amorphous InGaZnO4, O atom (bonded to 1 Ga and 2 Zn; 3.82 Å from the defect) at interstitial H (charge +1; as a hydroxyl; nearest metals Ga at 2.3 Å, In at 2.7 Å, In at 2.8 Å, Ga at 2.8 Å and In at 3.0 Å); LAK on r2SCAN geometries (remark: such values missed their lab check; a learned potential made the glass); quadrupole coupling C_Q of ¹⁷O 4.44 MHz
Mn at the Σ17 (410)[001] symmetric tilt grain boundary in fcc Cu, substituting for Cu, 3.79 solute atoms per nm²; PBEsol + Landauer transport (remark: the same calculation in r2SCAN missed its lab check on pure metals' clean boundaries; the functionals differ widely on the added resistance; what a magnetic solute adds depends strongly on the functional; may not be converged); specific resistance of one spin channel alone (spin up) 0.289 fΩ m²; specific resistance of one spin channel alone (spin down) 0.473 fΩ m²
polar orthorhombic (Pca21) Hf0.5Zr0.5O2 with Ga on 6.25% of the cation sites and F on 3.12% of the anion sites, stress-free, one quasi-random Hf15Zr15Ga2O62F2 cell, uniform polarization reversal with the polar and spacer layers swapping roles; r2SCAN (remark: not checked against measurements); energy of the reversed state relative to the start, with the dopants left in place 34.2 meV per formula unit; spontaneous polarization (half the charge switched along c) 44.2 μC/cm²
single H adatom on bare rutile TiO2(110); rev-vdW-DF2 (remark: not checked against measurements; depends on the slab's thickness); adsorption energy from the free atom (negative if bound) -2.761 eV
the reaction Rh(Cp)* → Rh* + (Cp)* on Rh(211); r2SCAN+rVV10//rev-vdW-DF2 (remark: this method puts whole depositions too far uphill; the slab's lower magnetic state isn't used); reaction energy (each species adsorbed separately) 0.14 eV
atomic O adsorbed on bare Re(0001), coverage 0.95 per nm²; r2SCAN+rVV10; deformation energy of the surface 0.18 eV; interaction energy of the deformed adsorbate and surface -6.92 eV; nonlocal dispersion term of the adsorption energy -0.13 eV; zero-point energy change on adsorption 0.08 eV; highest harmonic wavenumber of the adsorbate 536 cm-1
La/Al co-doped SrTiO3 perovskite (1 La replacing Sr and 1 Al replacing Ti per 4 f.u.), lowest arrangement found, (001) film clamped to the lattice of SrVO3, space group P2, pseudocubic axes a ≤ b; PBEsol (remark: not checked against measurements; for one orientation of the dopants); lattice constant a 3.811 Å; lattice constant b 3.811 Å; lattice constant c 3.915 Å; volume per formula unit 56.85 Å³; mean bond angle at the anions that join octahedra 170.6 degrees
bixbyite In2O3, niobium on the indium site (Nb(In)), In site with C2 symmetry, charge state +2, free-carrier scattering neglected, defect concentration 1 × 10²⁰ cm⁻³; PBEsol (partly with r2SCAN force constants) + T-matrix and Boltzmann transport (remark: the same calculation in r2SCAN missed its lab check on dopants that give free carriers); mean phonon-defect scattering rate from the mass change alone (0.5 THz) 0.00062 ns⁻¹; mean phonon-defect scattering rate from the mass change alone (1 THz) 0.0099 ns⁻¹; mean phonon-defect scattering rate from the mass change alone (1.5 THz) 0.052 ns⁻¹; mean phonon-defect scattering rate from the mass change alone (2 THz) 0.18 ns⁻¹; mean phonon-defect scattering rate from the mass change alone (3 THz) 1.3 ns⁻¹; mean phonon-defect scattering rate from the mass change alone (4 THz) 4.4 ns⁻¹